Calculated properties

Compound	Space group	Case	Method	Remark	Result
fluorinated rutile SnO2(110), with 4.7 terminal F and 4.7 bridging F per nm², after replacing 2.3 O per nm² by 2 F each	-	1.29 nm² cell	r2SCAN+rVV10	a rebuilt layer, which a real surface needn't reach; from a provisional projection; sensitive to the slab's thickness	avg. ICOHP of intact Sn–F/Sn–O back bonds, before modification, surface Sn binding 1 added F -4.50 eV; ICOHP averaged over the intact back bonds from surface Sn carrying 1 added F to its F and O neighbors, after modification -4.72 eV
sublimation Al3(C4H9O)3Cl6(s) → Al3(C4H9O)3Cl6(g) (C4H9O has SMILES CCCC[O-])	-	molecular crystal in P-1 with Z = 4 in the primitive cell, ordered approximant of a disordered structure	r2SCAN-D4//rev-vdW-DF2	the same calculation in rev-vdW-DF2 missed its lab check on differences between like compounds	electronic energy change on sublimation (no vibrational terms) 135.2 kJ/mol; heat of sublimation at 298 K (approximated as static energy − 2RT) 130.2 kJ/mol; D4 London dispersion contribution to the sublimation energy (no vibrations) 84.1 kJ/mol
*SiF(CH3)2 → *Si(CH3)2 + *F over Ru(0001)	-	-	harmonic transition-state theory on optB88-vdW//rev-vdW-DF2	the same calculation in rev-vdW-DF2 missed its lab check on barriers	log10 of the forward rate constant in s⁻¹ at 200 °C 3.5; log10 of the forward rate constant in s⁻¹ at 300 °C 5.2; log10 of the forward rate constant in s⁻¹ at 400 °C 6.4; 300 °C reverse rate constant per site at unit coverages, log10(k/s⁻¹) 10.2
a-SiO2 (4.1 OH/nm²)	-	reaction Ru(tmm)(CO)3 → Ru(tmm)(CO)2* + CO (Ru(tmm)(CO)3 = tricarbonyl(trimethylenemethane)ruthenium) at a full inhibitor layer of 2,2,6,6-tetramethyl-3,5-heptanedione (enol) (bound by Hthd + OH* → C11H19O2* + H2O; 1.4 per nm²), 1.45 nm² supercell, gas pressure 10 Pa	transition-state theory on r2SCAN+rVV10	not checked against measurements; an unconfirmed saddle; one patch of a glass that a learned potential made; the reference layer relaxed to a lower form; the slab has a lower form; with estimated vibrations	Arrhenius activation energy at 250 °C, relative to the adsorbed state 2.20 eV; log₁₀ of the Arrhenius prefactor for the surface reaction starting from the adsorbed state, in s⁻¹, at 250 °C 11.9; log10(k/s⁻¹) from the adsorbed state at 250 °C -9.3; decadic logarithm of the reverse reaction rate constant, k in s⁻¹, at 250 °C 8.0; log10 of the reactive sticking coefficient at 250 °C -22.6
a parallel bilayer of H-MoTe2 in AbA AbA stacking	-	at -4% biaxial strain, sites lettered from the bottom, anions in capitals	rev-vdW-DF2	not checked against measurements; sensitive to the choice of valence shells	energy difference ΔE with respect to the AbA BcB stacking order 77.16 meV per unit cell; vdW gap d_vdW (atomic plane to atomic plane) 4.169 Å
c-[CCCHCHCH]* → CCHCHCHC* on Mo(110)	-	-	harmonic transition-state theory on r2SCAN+rVV10//rev-vdW-DF2	the same calculation in rev-vdW-DF2 missed its lab check on barriers	log10 of the forward rate constant in s⁻¹ at 200 °C 5.2; log10 of the forward rate constant in s⁻¹ at 300 °C 6.7; log10 of the forward rate constant in s⁻¹ at 400 °C 7.7; decadic logarithm of the backward rate coefficient in s⁻¹ at 300 °C 2.0
zirconium silicide ZrSi2	No. 63	Cu incorporated on the Si sublattice (Cu_Si), Si site, Wyckoff 4c, nearest neighbor Si, d_NN = 2.60 Å	r2SCAN + defect scattering theory	not checked against measurements	Δρ_0,avg/c in the dilute limit 21.2 μΩ cm per at.%; a-axis residual resistivity per atomic percent in the dilute limit 11.4 μΩ cm per at.%; dρ_0,b/dc (c → 0) 44.3 μΩ cm per at.%; out-of-plane (c-axis) residual resistivity per at.%, dilute limit 8.02 μΩ cm per at.%
initially bare Cu(111), then modified (added Cl: 1.5 per nm²)	-	recoil ejection of CuCl from the surface, kick along the outward normal to the group CuCl as a whole with ligands that it shared with its neighbours, which has 9 Cu-Cu and 2 Cl-Cu bonds to the surface and whose Cu lies 1.84 Å below the highest atom, 0.66 nm² cell at 0 K	RPBE on r2SCAN geometries	the same calculation in r2SCAN missed its lab check on differences between elements' cohesive energies	ΔE for removal of neutral CuCl to infinity (all atoms frozen) 3.30 eV
decomposition of chemisorbed or physisorbed CNH2 to surface-bound CNH and H on Si/Ti-terminated Ti5Si3(0001)	-	-	harmonic transition-state theory on optB88-vdW//rev-vdW-DF2	the same calculation in rev-vdW-DF2 missed its lab check on barriers; the program warned about an electronic state; the barrier may be too low, as DFT didn't follow the whole path	log10 of the forward rate constant in s⁻¹ at 200 °C 6.3; log10 of the forward rate constant in s⁻¹ at 300 °C 7.5; log10 of the forward rate constant in s⁻¹ at 400 °C 8.5; 300 °C reverse rate constant per site at unit coverages, log10(k/s⁻¹) -5.7
monoclinic O2Zr	-	C at an interstitial site (C_i), charge +3, spin 1/2, about C1 symmetry, nucleus: O with 1 C at 1.35 Å and 3 Zr at 2.25 to 2.43 Å, 1.35 Å from the atom with the most spin	r2SCAN on HSE06 geometries	this charge is never the stable one; in a test radical the isotropic part was over 25% off the all-electron value	isotropic part of the ¹⁷O hyperfine tensor -32.3 MHz; oxygen-17 anisotropic hyperfine constant b, defined by A∥ = a + 2b -16.6 MHz
amorphous In-Ga-Zn oxide (In:Ga:Zn = 2:1:2)	-	O atom (bonded to 1 Ga and 2 Zn; 3.53 Å from the defect) at an O vacancy (charge 0; the missing O was bonded to 1 In, 1 Ga and 2 Zn; nearest metals Zn at 1.5 Å, Ga at 1.7 Å, In at 1.9 Å, Zn at 2.6 Å and Zn at 3.6 Å)	LAK on r2SCAN geometries	such values missed their lab check; a learned potential made the glass	¹⁷O NMR quadrupolar coupling parameter C_Q 4.04 MHz
cleavage of cyclo[CH(SiCl2)CHCHCHCH]* to C5H5* and SiCl2* over Si-terminated RhSi(011) (MnP-type cell with b < a < c)	-	-	optB88-vdW//rev-vdW-DF2	the same calculation in rev-vdW-DF2 missed its lab check	transition-state energy relative to the adsorbed reactant 0.94 eV